Computed values

## Ag₂SiP₂ in I4̄2d, species: Au2P3 TlP5, start: crystal
r2SCAN meta-GGA results
energy given off on taking up solid Au2P3: 0 eV per formula unit of Au₂P₃
gravimetric Au₂P₃ uptake in the first step: 0.0 %
energy given off on taking up solid TlP5: 0.04 eV per formula unit of TlP₅
gravimetric TlP₅ uptake in the first step: 228.5 %